{"formula": "Sc2TeSe", "sg": "P-6m2", "case": "neutral C interstitial, 48-atom cell, from the pure elements", "xc": "DFT-LDA", "remark": "doubtful: it includes the strain energy of another functional's geometry", "energy of formation [eV]": 1.98}
{"formula": "tetragonal Sn₇Rh₅", "sg": "I4mm", "case": "neutral vacant rhodium site (Va_Rh) (10-fold site), 36-atom cell, Sn-rich", "xc": "DFT (r2SCAN)", "energy of formation [eV]": 0.55}
{"formula": "trigonal TiHf₂Se₃Te₃", "sg": "P3m1", "case": "neutral vacant tellurium site (Va_Te) (site 1 of 3), 36-atom cell, from the pure elements", "xc": "MS-PBEl", "remark": "doubtful: it includes the strain energy of another functional's geometry", "energy of formation [eV]": 2.84}
{"formula": "SrSnS3", "sg": "Cmcm", "case": "neutral S interstitial, 30-atom cell, from the pure elements", "xc": "hybrid DFT (HSE06)", "remark": "doubtful: it includes the strain energy of another functional's geometry", "energy of formation [eV]": 1.51}
{"formula": "trigonal GeBrAt", "sg": "P3m1", "case": "neutral vacant germanium site (Va_Ge), 27-atom cell, from the pure elements", "xc": "rVV10", "remark": "doubtful", "energy of formation [eV]": 1.99}
{"formula": "rhombohedral AgPd₂B", "sg": "R3m", "case": "neutral vacant palladium site (Va_Pd) (site 2 of 2), 28-atom cell, from the pure elements", "xc": "DFT (PBEsol)", "energy of formation [eV]": 2.03}
{"formula": "Si4Ge3Sn", "sg": "Pmm2", "case": "neutral Ge vacancy (site 1 of 2), 32-atom cell, from the pure elements", "xc": "DFT (PBEsol)", "energy of formation [eV]": 1.87}
{"formula": "monoclinic Nb₄AsP₃", "sg": "Cm", "case": "neutral vacant niobium site (Va_Nb) (site 1 of 8), 32-atom cell, from the pure elements", "xc": "r2SCAN+D3(BJ)+SOC", "remark": "doubtful: it includes the strain energy of another functional's geometry", "energy of formation [eV]": 4.64}
{"formula": "Ti8C3N5", "sg": "P-1", "case": "neutral N-on-C antisite (site 2 of 2), 32-atom cell, from the pure elements", "xc": "PET-MAD-S 1.6 (machine-learned potential)", "energy of formation [eV]": -1.64}
{"formula": "orthorhombic B₅N₄P", "sg": "Imm2", "case": "neutral lithium interstitial (Liᵢ), 70-atom cell, from the pure elements", "xc": "hybrid DFT (HSE06)", "remark": "doubtful: it includes the strain energy of another functional's geometry", "energy of formation [eV]": 5.26}
{"formula": "monoclinic GaIn₂Sc₅N₈", "sg": "Cm", "case": "neutral vacant nitrogen site (Va_N) (site 6 of 8), 32-atom cell, from the pure elements", "xc": "DFT (r2SCAN)", "energy of formation [eV]": 2.98}
{"formula": "tetragonal SnZn₂Se₄", "sg": "P4̄2m", "case": "neutral zinc-on-tin antisite (Zn_Sn), 28-atom cell, from the pure elements", "xc": "DFT (PBEsol)", "energy of formation [eV]": 1.36}
{"formula": "orthorhombic TiAg₂K₂Se₄", "sg": "C222", "case": "neutral selenium-on-silver antisite (Se_Ag) (site 2 of 2), 36-atom cell, from the pure elements", "xc": "hybrid DFT (HSE06)", "remark": "doubtful: it includes the strain energy of another functional's geometry", "energy of formation [eV]": 2.34}
{"formula": "Sn4Ge3", "sg": "P1", "case": "neutral Ge vacancy (site 5 of 6), 28-atom cell, Ge-rich", "xc": "BEEF-vdW", "remark": "doubtful: it includes the strain energy of another functional's geometry", "energy of formation [eV]": 0.47}
{"formula": "tetragonal Ag₂Au₃", "sg": "I4/mmm", "case": "neutral silver self-interstitial (Agᵢ), 25-atom cell, Ag-rich", "xc": "r2SCAN+SOC", "remark": "doubtful: it includes the strain energy of another functional's geometry", "energy of formation [eV]": 3.46}
{"formula": "monoclinic Bi₂Ba₄S", "sg": "C2/m", "case": "neutral vacant sulfur site (Va_S), 28-atom cell, from the pure elements", "xc": "PBEsol+D3(BJ)", "remark": "doubtful: it includes the strain energy of another functional's geometry", "energy of formation [eV]": 4.60}